* MoTe2, sheet: PBEsol ionization energy 4.94 eV
* HfSiO4 (hafnium silicate) (Cmmm, No. 65), (010) surface plane, 9.8 Å slab: HSE06@PBE ionization energy 8.12 eV